First-principles data

Crystal & Space group & Case & Functional & Shortest Ti–Ti distance [angstrom] & Shortest Ti–Al distance [angstrom] & Shortest Al–Al distance [angstrom] \\
\hline
Al3Ti & I4/mmm & antisite disorder, D022 structure, long-range order parameter 0.75, where 1 is ordered and 0 random & DFT (PBEsol) & 2.73 & 2.64 & 2.68 \\